Calculated properties

Q: What does HSE06 ΔSCF on r2SCAN+rVV10 geometries give for a surface Al atom (bonded to 3 O, and to Cl of the adsorbate; 0.4 Å above the adsorbate-free surface's top heavy atom) beside reacted Si2Cl6 (split into Cl5Si2 (on Al and O) and Cl (on Al)) on bare (0001) surface of α-Al2O3 (coverage 0.73 per nm²) (remark: its lab check passed, but had no case like this; other products may be lower)?
A: The Al 2p3/2 binding energy shift relative to the substrate peak is 0.68 eV.

Q: What does r2SCAN ΔSCF on r2SCAN+rVV10 geometries give for a surface Al atom (bonded to 3 N, and to C of the adsorbate; 0.2 Å above the adsorbate-free surface's top heavy atom) beside reacted AlMe2Cl (split into CH3AlCl (on Al and N) and CH3 (on Al)) on AlN(10-10) (clean surface) (coverage 1.08 per nm²) (remark: its lab check passed, but had no case like this; other products may be lower)?
A: The Al 2p3/2 binding energy shift relative to the substrate peak is 0.06 eV, the initial-state contribution to the substrate-referenced aluminum 2p3/2 binding-energy shift is -0.08 eV and the screening component of the substrate-referenced aluminum 2p3/2 binding-energy shift is 0.14 eV.

Task: estimate the RPBE ΔSCF on r2SCAN+rVV10 geometries result for a surface Al atom (bonded to 6 Ru and 3 Al, and to Cl of the adsorbate; level with the adsorbate-free surface's top heavy atom) beside reacted HCl (split into Cl (on Al and Ru) and H (on Ru)) on bare RuAl(110) (coverage 1.00 per nm²) (remark: its lab check passed, but had no case like this; other products may be lower).
Answer: Al 2p3/2 binding energy shift relative to the substrate peak 0.64 eV